| crystal | case | method | Bader charge of the reacting Si atom at the transition state [e] | Bader charge of the reacting H atom at the transition state [e] |
|---|---|---|---|---|
| α-cristobalite SiO2(101) with 4.9 single silanols per nm² | reaction O-SiH2(NEt2)* + O3 → O-SiH(NEt2)(OOOH)* (oxidant's insertion; following O-H* + SiH2(NEt2)2 → O-SiH2(NEt2)* + HNEt2; the grafted Si is bonded to one O of the surface), 1.63 nm² cell | r²SCAN+rVV10 | 2.95 | -0.34 |